Ru (space group P63/mmc), Cu-B pair (Cu on Ru's site and interstitial B), 96-site supercell, 3.31 Å apart, sharing 3 host neighbours, B beside 6 Ru
functional: DFT (r2SCAN)
shortest boron-ruthenium distance: 2.01 Å